First-principles data

formula, space group, case, theory, wire-grid polarisation extinction ratio for 193 nm light [dB], wire-grid polarizer transmittance at 193 nm [%]
CuFe₂S₃, #36, "gap: HSE06, wavelength: 193, period: 100, width: 30, height: 150", "Meep, on r2SCAN", 36.4, 28
ZnAs₂Cl₂, #166, -, "Meep, on r2SCAN with the gap of HSE06", 40.3, 28
Ca₂SbI, #160, -, "Meep, on r2SCAN with the gap of HSE06", 24.5, 28
columbite-type MnV₂O₆, -, -, "Meep, on r2SCAN+U with the gap of HSE06", 30.0, 28
Pt4SeS3, I-42m, -, "Meep, on r2SCAN with the gap of HSE06", 36.1, 27
Sb₈O₈BrCl₃F₄, #1, "gap: G0W0, wavelength: 193, period: 100, width: 30, height: 150", "Meep, on r2SCAN+rVV10 with the gap of G0W0@r2SCAN", 34.4, 24
GaSnNbO₆, #113, -, "Meep, on r2SCAN with the gap of HSE06", 37.0, 28
Cu₂VTe₂, #164, -, "Meep, on r2SCAN with the gap of HSE06", 31.4, 26
rutile SnO2, P42/mnm, -, "Meep, on r2SCAN with the gap of HSE06", 8.7, 59
AgIn5, P4/mmm, -, "Meep, on r2SCAN", -0.3, 28
Sr₂GaTaO₆, #87, -, "Meep, on r2SCAN with the gap of HSE06", 18.5, 10
Sr2NiH4, Pnma, -, "Meep, on r2SCAN with the gap of HSE06", 17.4, 40